PBE gives AlIn3 (I4/mmm, tetragonal) (remark: doubtful: the cell and its end members may not have kept one structure) an energy of mixing from In and Al in the I4/mmm structure of 123.6 meV/atom.